Simulation summary

a Σ = 19 (331) iridium grain boundary with a substitutional fluorine solute on the expanded site was studied in r2SCAN meta-GGA, where its segregation energy per defect equals -2.74 eV, its boundary energy equals -1.29 J/m², its excess volume equals 1.17 Å and its specific resistance equals 1.040 fΩ m².
Mo Σ11(113) GB + C (interstitial, site 2) was studied in r²SCAN (VASP, on a learned potential's structure, cutoff ev: 450, mesh ang: 32, semicore: True), where its segregation energy per defect equals -1.98 eV and its boundary energy equals 1.09 J/m².